Calculations on the reaction Se-Se + HBr → Se-Br + H-Se of one molecule with one Se-Se bond in GeSe$_2$ with an amorphous structure (at one 2.34 Å bond picked for a low transition state and for a low product, with the attacked Se bonded to 1 Se and 1 Ge, and the leaving Se to 1 Se and 1 Ge at an angle of 101° to the bond) with r2SCAN+rVV10 (remark: barely checked against measurements; a learned potential made the glass; other bonds change too; probably about 0.2 eV too low, to judge by coupled cluster on molecules; the highest of 2 saddles) yield an activation energy relative to the molecule's lowest-energy state next to the bond of 1.13 eV.
With HSE06, we obtain for Ir on Mo's site in 3R-MoS2 (space group R3m) (remark: a charge may not be stable) a lowest stable net charge of -2 e.
Calculations on interstitial H in loosely packed, low-density amorphous InGaZnO$_4$ (5.53 g/cm³) (realization no. 2 of the 168-atom cell) with r2SCAN + transition-state theory (remark: a learned potential made the glass; the activation energy is too high, to judge by measurements) yield a log D$_0$ (base 10, D$_0$ in cm²/s) from the Arrhenius relation D = D$_0$ exp(-E$_a$/kT), q = +1, 100 to 400 °C of -2.5.
With LDA, we obtain for rock salt ZnO with Se on 2.08% of the anion sites (stress-free, Zn48O47Se cell) (remark: the same calculation in r2SCAN+rVV10 missed its lab check) a ΔE vs. wurtzite (B4) of 244.5 meV per formula unit.
With transition-state theory with Eckart tunneling on PW6B95-D3(BJ)//ωB97X-D3(BJ), we obtain for the gas-phase ligand swap Hf(N(CH$_3$)$_2$)4 + BCl$_3$ → Hf(N(CH$_3$)$_2$)3Cl + BCl$_2$N(CH$_3$)$_2$ (remark: not checked against measurements; in ωB97M-V at 300 °C it's limited by collisions, so only an upper bound; overstated, as the saddle lies below the reactants) a log₁₀[k$_∞$(100 °C)/(cm³ molec⁻¹ s⁻¹)] of -9.6, a log₁₀[k$_∞$(200 °C)/(cm³ molec⁻¹ s⁻¹)] of -9.6, a log₁₀[k$_∞$(300 °C)/(cm³ molec⁻¹ s⁻¹)] of -9.5 and a log₁₀[k$_∞$(400 °C)/(cm³ molec⁻¹ s⁻¹)] of -9.5.
Calculations on zinc substituting for titanium (Zn$_\text{Ti}$) in anatase (titanium dioxide) (charge -1, spin 1/2, about C2v symmetry, nucleus: O with 2 Ti at 2.07 Å and 1 Zn at 2.21 Å, with the most spin) with HSE06 (remark: this charge is never the stable one) yield an isotropic hyperfine interaction with the oxygen-17 nucleus of -49.8 MHz, a ¹⁷O dipolar hyperfine coupling T (A∥ = a$_{iso}$ + 2T) of -131 MHz, an eQV_zz/h at the ¹⁷O nucleus of -14.5 MHz, a η$_Q$ of 0.25, a N↑ − N↓ in the atom's Voronoi cell of 0.900 electrons and a site-projected net spin of s character (PAW sphere) of 0.013 electrons.
With r2SCAN + one-dimensional multiphonon theory with HSE06 coupling, we obtain for a tantalum–tin defect pair (Ta$_\text{Hf}$–Sn$_\text{Hf}$) in monoclinic hafnium oxide (space group #14) (spin-polarized, total moment 1 μB at charge state -2 and 2 μB at charge state -3) (remark: the pair isn't bound at some charges; one charge would lose its carrier to a band; depends on where the coupling is taken; such values missed their lab check badly, and real capture can be far faster) an electron capture cross section by direct multiphonon emission at 300 K for the defect in charge state -2 of 6.2e-24 cm².
With transition-state theory on r2SCAN+rVV10, we obtain for one Kr atom in HfAl$_2$O$_5$ with an amorphous structure (remark: not checked against measurements; a learned potential made the glass; uncertain by an order of magnitude or more; a real film may be far more permeable; in some cells one of the path's saddles is unconfirmed, so the barrier may be too low, or a lower path may be missing) a log10 P (P in mol m⁻¹ s⁻¹ Pa⁻¹, dilute gas, 25 °C, median of 5 cells) of -126.6, a log10 P (P in mol m⁻¹ s⁻¹ Pa⁻¹, dilute gas, 200 °C, median of 5 cells) of -85.2 and a log10 P (P in mol m⁻¹ s⁻¹ Pa⁻¹, dilute gas, 400 °C, median of 5 cells) of -64.2.
With r²SCAN, we obtain for an In atom (bonded to 5 O; 3.16 Å from the defect) at interstitial H (charge -1; as H on metal; nearest metals In at 1.8 Å, In at 1.8 Å, In at 3.2 Å, In at 3.5 Å and In at 3.6 Å) in amorphous In-Zn-O with In:Zn = 2:1 (remark: such values missed their lab check, which had only other elements; a learned potential made the glass; usually not the lowest form at this charge; includes a lasting rearrangement of the glass) a quadrupole coupling constant C_Q of ¹¹⁵In of -213 MHz and an asymmetry parameter η of the electric field gradient tensor of 0.65.
With r²SCAN, we obtain for an O atom (bonded to 2 Ga and 1 Zn; 3.62 Å from the defect) at interstitial H (charge -1; as H on metal; nearest metals Zn at 1.6 Å, Zn at 1.8 Å, Ga at 3.1 Å, Ga at 3.2 Å and Zn at 3.3 Å) in amorphous Ga-Zn-O with Ga:Zn = 1:1 (remark: not checked against measurements; a learned potential made the glass; usually not the lowest form at this charge; without the cell's charged background, about 0.2 eV higher per unit of positive charge; with the core hole its sign may differ) an initial-state ΔBE(O 1s) vs. the O mean in the defect-free film of 0.01 eV and an initial-state ΔBE(O 1s) vs. the same atom without the defect of 0.15 eV.
With HSE06 ΔSCF on r2SCAN+rVV10 geometries, we obtain for a C atom (bonded to 2 H and 2 C; C-C 1.50 to 1.52 Å) of intact adsorbed Ru(EtCp)2 on bare (0001) β-Si$_3$N$_4$ (adsorbate coverage of 0.67 per nm²) (remark: not checked against measurements; the surface is metastable, as it has a lower form; partly dissociated, with a bond stretched by over 18%) a core-level C 1s binding-energy shift (relative to C bonded to 2 H and 2 C in gaseous Ru(EtCp)2) of 1.15 eV.
With PBE0-D3(BJ)/SMD//B3LYP-D4, we obtain for the aqueous cleavage of the Sn-N bond of SnF3-NHSn(OH)3 (a cluster model of the oxidised surface of a nitride of Sn) by H2O2 (keeping its O-O bond) (3 further explicit waters, etchant at 1 mol/L, a path on which the metal first binds the new group) (remark: this method missed its lab check; the change with temperature is unreliable; the metal has fewer neighbors than in many solids, so may react far more easily than its film; the metal may hold too few waters; ωB97M-V's barriers on metals are below measured ones; forms with a further bridge, which can be much lower, were left out) a log10 k (Eyring, per bond, k in s⁻¹, 80 °C, 1 M etchant) of 0.4.